Simulation summary

γ-Mg2SiO4, silicon-site beryllium, sublattice concentration 1/4 by r²SCAN -> ΔE_sub 7.13 eV